First-principles data

(010) In2GaAlAs3P surface (Cm), t_film = 8.2 Å / PBE0@PBE / calculated smallest direct gap 2.614 eV
(110) Mn2ZnAl surface (P4/mmm), t_film = 7.7 Å / GGA-PBEsol / magnetic moment 1.33 μB/atom
ZrAs2S6 (P42/m) / r²SCAN / calculated band gap 1.34 eV
zinc metasilicate (Imm2), N replacing O (site 3 of 4), 1 out of 30 / r²SCAN / net spin moment of the cell 1 μB / largest spin moment on one atom 0.554 μB
Hg3B2O6 (R-3c), 2D sheet, 1L nanosheet / PBE+D3(BJ) / ionization potential 6.50 eV
Mg4ZnO5 (Immm), (001) surface, 14.9 Å film / rigid-ion Morse (force field) / surface energy 2.04 J/m2
CoCrS2Br2 (Pmm2) / rev-vdW-DF2 (remark: doubtful) / density of states within about 0.2 eV of the Fermi level 0.204 states/eV per atom / spin polarisation near the Fermi level 34.22 %
Cr2SOBr2, 2D sheet / LDA / magnetic moment 1.00 μB/atom
(0001) germanium surface (P63/mmc), t_film = 5.0 Å / revPBE / density of states within about 0.2 eV of the Fermi level 0.311 states/eV per atom
ordered Zn0.75Cd0.25O (Pm-3m) / MACE-MPA-0 (machine-learned potential) / volume 11.2 Å³/atom
(11-20) CuZn surface (R-3m), t_film = 3.9 Å / LDA / mean distance to the nearest neighbour 2.465 Å / distance between the film's outermost nuclei 2.593 Å / shortest distance between two atoms 2.349 Å
CuAg2TeS3I (Cm) / PBE+D3 (remark: doubtful: it includes the strain energy of another functional's geometry) / formation energy -0.16 eV/atom